Computed values

Calculations on an ordered monolayer of the thiol C2H6S (R-SH → RS* + H*, R = ethyl, H* on a surface anion) on adsorbate-free monoclinic ZrO₂(-111) surface with optB88-vdW on rev-vdW-DF2 geometries (remark: this kind of calculation missed its lab check; at one density or more, protons moved, so the layer isn't quite the equation's product) yield a packing density with the lowest energy per molecule (out of 2.25 and 4.51) of 2.25 molecules/nm².
With r2SCAN meta-GGA, we obtain for Ti vacancy hopping in B₂Ti (space group P6/mmm, no. 191) (self-diffusion) (remark: not checked against measurements; activation energies built on it missed their lab check) a migration barrier (within the (001) plane) of 6.08 eV and a upper bound on the migration barrier (in all three dimensions) of 8.68 eV.
Calculations on an O atom (neighbours Zn at 1.86 Å (which has 4 O), Zn at 1.90 Å (4 O), Zn at 1.93 Å (4 O); 2.78 Å from the defect) at an O vacancy holding one H (charge -1; as H on metal; the missing O was bonded to 4 Zn; nearest metals Zn at 1.8 Å, Zn at 1.8 Å, Zn at 2.2 Å, Zn at 2.7 Å and Zn at 3.3 Å) in amorphous Ga-Zn oxide (Ga:Zn = 1:5) with HSE06 ΔSCF on r2SCAN geometries (remark: not checked against measurements; a learned potential made the glass; metals trap two of the electrons, and in HSE06 such forms are almost never as stable as charge +1; without the cell's charged background, about 0.2 eV higher per unit of positive charge) yield a core-level O 1s binding-energy shift (relative to its element's mean in the defect-free film) of -0.64 eV.
With transition-state theory on rev-vdW-DF2//r2SCAN+rVV10, we obtain for the reaction Mo(MeCp)(CO)2(NO) → O* + C8H7MoNO2* (Mo(MeCp)(CO)2(NO) = dicarbonyl(methylcyclopentadienyl)(nitrosyl)molybdenum) at a full inhibitor layer of acetic acid (bound by AcOH → C2H3O2* + ½ H2; 7.4 per nm²), less one molecule per cell, on bare W(110) (1.48 nm² cell, gas at 10 Pa) (remark: not checked against measurements; with estimated vibrations) a Arrhenius activation energy of the reaction from the adsorbed state (250 °C) of 1.76 eV, a log10 of the rate constant of the reaction from the adsorbed state in s⁻¹ (250 °C) of -8.1 and a log10 of the reaction probability per collision (250 °C) of -23.0.
With DFT (PBEsol), we obtain for Au₂Ca₅ (space group C2/c, no. 15) (relaxed using the r2SCAN functional, b the shortest axis and a the longest) a product ρλ of resistivity and mean free path (constant mean free path, from the conductivity's mean over directions) of 22.9 ×10⁻¹⁶ Ω m².
Calculations on an O atom (bonded to 1 In, 1 Ga and 2 Zn at 1.84 to 2.29 Å) in low-density a-InGaZnO₄ (ρ = 5.53 g/cm³) (defect-free quenched configuration #6) with LAK on r2SCAN geometries (remark: such values missed their lab check; a learned potential made the glass) yield a quadrupole coupling C_Q of ¹⁷O of -2.82 MHz.
Calculations on an O atom (bonded to 2 In and 2 Zn; 2.86 Å from the defect) at an O vacancy (charge +2; the missing O was bonded to 2 In and 1 Zn; nearest metals In at 2.3 Å, Zn at 2.3 Å, In at 2.7 Å, Zn at 2.8 Å and Zn at 2.9 Å) in amorphous indium-zinc oxide (1:3 In:Zn) with r2SCAN meta-GGA (remark: such values missed their lab check; a learned potential made the glass; the sign means little, as η is near 1) yield a quadrupole coupling C_Q of ¹⁷O of -2.40 MHz and a field-gradient asymmetry η of 0.90.
Calculations on gaseous Ru(dmpd) (name: (2,4-dimethylpentadienyl)ruthenium) with PBE0-D3(BJ)//ωB97X-D3(BJ) yield an electronic energy of the quartet relative to the doublet of 0.24 eV.
Calculations on the aqueous equilibrium [Fe(H2O)6]³⁺ + C4H4O5²⁻ ⇌ [Fe(C4H4O5)(H2O)4]⁺ + 2 H2O (ligand, in any protonation state: L-malate) with PBE0-D3(BJ)/SMD//B3LYP-D4 with 12 explicit outer waters (remark: the same calculation in ωB97M-V/SMD missed its lab check; the method's mean absolute error on like measurements is 2.2 log units) yield a log10 of the binding constant at 25 °C of 12.8.
With LAK on r2SCAN geometries, we obtain for an O atom (bonded to 2 In and 2 Ga; 3.07 Å from the defect) at interstitial H (charge +1; as a hydroxyl; nearest metals In at 2.5 Å, In at 2.6 Å, In at 2.8 Å, Ga at 3.1 Å and In at 3.1 Å) in amorphous In-Ga-Zn-O (In:Ga:Zn = 4:1:1) (remark: such values missed their lab check; a learned potential made the glass) a quadrupole coupling C_Q of ¹⁷O of 3.49 MHz.
With HSE06 on r2SCAN geometries, we obtain for an O atom (bonded to 3 Ga; 2.66 Å from the defect) at interstitial H (charge -1; as a hydroxyl; nearest metals Ga at 2.4 Å, Ga at 2.4 Å, Ga at 2.4 Å, Ga at 2.5 Å and Ga at 2.8 Å) in amorphous In-Ga-Zn-O (In:Ga:Zn = 1:4:1) (remark: such values missed their lab check; a learned potential made the glass; it may ionize in a larger cell; metals trap two of the electrons, and in HSE06 such forms are almost never as stable as charge +1) a quadrupole coupling C_Q of ¹⁷O of 6.20 MHz.
Calculations on the Cu-F pair (Cu on Al's site and F off-centre on a vacant Al site) in Al (space group Fm-3m) (108-site supercell, 3.34 Å apart, on lattice sites 2.82 Å apart, sharing 1 host neighbour, F beside 3 Al) with r2SCAN meta-GGA yield a shortest F-Al distance of 1.93 Å and a displacement of F off the lattice site of 1.50 Å.
With DFT (PBEsol), we obtain for cerium-doped Pca2_1 HfO₂ (6.25% of cation sites) with the dopants filling neighbouring cation planes perpendicular to the polar c axis successively (free of stress, Hf₃₀Ce₂O₆₄ per cell, easiest unconstrained route found for 180° polarization switching in 32 formula units) (remark: not checked against measurements) a switching barrier of 61.9 meV per formula unit.
Calculations on interstitially incorporated Ru in amorphous HfO₂ (q = 0, average of the lowest-energy sites of the cells) with r2SCAN meta-GGA (remark: not checked against measurements; a learned potential made the glass) yield a solution energy (against bulk Ru) of 3.02 eV and a solution energy (against a free Ru atom) of -3.25 eV.
Calculations on a C atom (in C8H19HfN2; bonded to 2 H, N and C; one of 3 alike) of the adsorbed product of the step O-Hf(NEt2)3* → O-Hf(NEt2)(NEtCHMe)* + HNEt2 (earlier: Hf(NEt2)4 binds at O-H and loses NEt2 as HNEt2) on (101) face of alpha-cristobalite SiO₂ carrying 4.9 hydroxyls per square nanometre as single silanols (adsorption density 0.61 nm⁻²) with r2SCAN on r2SCAN+rVV10 geometries (remark: the product may have lower forms) yield a Bader charge of C (ground state) of 0.35 e, a Bader charge of C (with the core hole, counting its charge) of -0.73 e, an adsorbate's gain of Bader electrons with the core hole (which overstates the charge transfer) of 0.11 and a range of the initial-state C 1s shifts over the like atoms (highest less lowest) of 0.34 eV.
Calculations on Ta_2 on Si(111):CH₃, one CH₃ per outermost Si atom (lowest-energy isomer identified, without surface reaction) with rev-vdW-DF2 (remark: the same calculation in r2SCAN+rVV10 missed its lab check; rests on an intact structure that is metastable against reacting with the surface; a lower structure may have been missed) yield an energy per atom relative to the bulk metal of 5.54 eV and a binding energy per atom against free atoms (positive if bound) of 2.71 eV.
With RPBE on rescaled rev-vdW-DF2 geometries, we obtain for Al in place of one Ti atom 4.2 Å below the TiN(100) surface (remark: the same calculation in rev-vdW-DF2 missed its lab check on pure metals) a substitution energy (Al taken from solid Al, Ti returned to solid Ti) of 1.58 eV.
Calculations on the reaction O-H* + MoCl5 → O-MoCl4* + HCl at a full inhibitor layer of butylsilane (bound by SiH3(nBu) + H* → SiC4H11* + H2; 2.7 per nm²) on amorphous Al2O3 with 7.2 OH per nm² (1.11 nm² cell) with optB88-vdW//r2SCAN+rVV10 (remark: not checked against measurements; one patch of a glass that a learned potential made; the separated products may be too high; the slab has a lower form) yield a reaction energy (from the separated reactants to the separated products) of -0.41 eV.
With DFT (PBEsol), we obtain for L12 NbRu₃ (remark: not checked against measurements) a squared Drude plasma energy of 64.9 eV².
With DFT (PBEsol), we obtain for the Σ3 (112)[1-10] symmetric tilt grain boundary in bcc Fe (remark: not checked against measurements) a work of separation of 5.74 J/m².
With r2SCAN+rVV10//rev-vdW-DF2, we obtain for CH₂CCHC(CH₂)O(a) → CH₂C(O)CHCCH(a) + H(a) on the Mo(110) facet (remark: not checked against measurements) a reaction energy (each species adsorbed separately) of -0.87 eV.
Calculations on Hf₀.₅Zr₀.₅O₂:Ge (Pca2₁, Ge on 6.25% of cation sites) (epitaxially strained to the (111) plane of the polar phase at -2% biaxial strain, in its own lowest-energy orientation, single Hf₁₅Zr₁₅Ge₂O₆₄ SQS) with r2SCAN+rVV10 (remark: not checked against measurements) yield an energy relative to the polar Pca21 film of 0.0 meV per formula unit.
With PBE0-D3(BJ)/SMD//B3LYP-D4 with no outer waters, we obtain for the aqueous equilibrium [Co(H2O)6]³⁺ + SO4²⁻ ⇌ [Co(SO4)(H2O)5]⁺ + H2O (ligand, in any protonation state: sulfate) (remark: the same calculation in ωB97M-V/SMD missed its lab check; the method's mean absolute error on like measurements is 8.8 log units) a log10 of the binding constant at 25 °C of 21.7.
Calculations on substitutional N on the O site in amorphous In-Zn-O (In:Zn = 5:1) (site: O, original coordination: 2 Zn (1.86, 1.98 Å) + 1 In (2.04 Å), Fermi level: CBM, reference states: ½N₂ and ½O₂) with r2SCAN meta-GGA (remark: a learned potential made the glass; not checked against measurements, and a related check on crystals missed; one site in one model; in a larger cell the conduction band may take its electrons) yield a formation energy (charge -1) of 4.89 eV.
Calculations on the dipolar dissociation (DD) channel e⁻ + PtOBr₂ → O⁻ + [PtBr₂]⁺ + e⁻ (gas phase) with ωB97M-V//ωB97X-D3(BJ) (remark: not checked against measurements; a ground state's spin is unsure) yield a thermochemical threshold energy at 0 K of 11.02 eV.
With scalar-relativistic Hartree-Fock, we obtain for an isolated pair of neutral S and Tl atoms (lowest electronic state found, head-on collision, by centre-of-mass energy) (remark: not checked against measurements) a distance of closest approach (at 300 eV) of 0.851 Å, a distance of closest approach (at 1000 eV) of 0.611 Å and a distance of closest approach (at 3000 eV) of 0.4261 Å.
Calculations on the initial uptake of methylsilane with no inhibitor on Si(100)-(2×1), with one Cl on each dimer atom versus amorphous SiO2 with 4.1 OH per nm² (precursor at 10 Pa) with transition-state theory on HSE06-D3(BJ)//r2SCAN+rVV10 (no better than guessing on published processes) (remark: r2SCAN+rVV10 missed its lab check on sticking probabilities; first steps on ideal surfaces, not a film's selectivity; one patch of a glass that a learned potential made; the limits are for a further step that takes 1 s or no time; the slab has a lower form; this approach missed its lab check on selectivity; uptake on Cl-terminated Si may be too high) yield a lower limit of log10 of the uptake rate on Cl-terminated Si over that on SiO2 (400 °C) of -10.8, a lower limit of log10 of the uptake rate on Cl-terminated Si over that on SiO2 (500 °C) of -11.1, a lower limit of log10 of the uptake rate on Cl-terminated Si over that on SiO2 (600 °C) of -11.3, a upper limit of log10 of the uptake rate on Cl-terminated Si over that on SiO2 (400 °C) of -1.7, a upper limit of log10 of the uptake rate on Cl-terminated Si over that on SiO2 (500 °C) of -1.4 and a upper limit of log10 of the uptake rate on Cl-terminated Si over that on SiO2 (600 °C) of -1.2.
Calculations on a-InGaZnO (In:Ga:Zn = 10:1:1) with one O atom replaced by Cl (site: O, original bonds: In 2.15/2.15/2.21/2.21 Å, Fermi level: CBM, reference states: ½Cl₂ and ½O₂) with HSE06 (relaxed in HSE06) (remark: a learned potential made the glass; not checked against measurements; one site in one model) yield a formation energy (charge +1) of 2.71 eV.
Calculations on the gas-phase reaction TaEtCl4 → TaHCl4 + C2H4 with r2SCAN-D4//PBE0-D3(BJ) (remark: not checked against measurements) yield a reaction enthalpy at 298 K of 129.5 kJ/mol.
With ωB97M-V/SMD//B3LYP-D4 with 12 explicit outer waters, we obtain for the aqueous half-reaction [MoOCl2(OH)(H2O)2] + H⁺ + e⁻ ⇌ [MoOCl2(H2O)3] (remark: the method's mean absolute error on like measurements is 0.19 V) a standard reduction potential vs SHE of 0.23 V.
With B3LYP-D4/C-PCM with no outer waters, we obtain for aqueous [Ta(SO4)(OH)3(H2O)2] (distorted octahedral, singlet, ligand bound by 1 sulfuryl O; ligand, in any protonation state: sulfate) a highest harmonic wavenumber of 3810 cm-1.
With r2SCAN+rVV10 on rev-vdW-DF2 geometries, we obtain for an ordered monolayer of the phosphonic acid C12H27O3P (R-PO(OH)2 → RPO3H* + ½ H2, R = dodecyl) on bare Cu(100) substrate (2-molecule cell, 4.51 molecules/nm²) (remark: this kind of calculation missed its lab check; such changes were mostly too negative) a change in work function on coating of -0.85 eV.